| compound | space group | system | method | result |
|---|---|---|---|---|
| anti-CdI2-type Ti2O | - | Bi substitutional on Ti (Bi(Ti)), 1 in 18 | GAM | density of states within about 0.4 eV of the Fermi level 0.537 states/eV per atom |
| Sc3Se | Cmcm, no. 63 | (001) surface, 4.2 Å film | MACE-MPA-0 (machine-learned potential) | surface energy 1.3 J/m2 |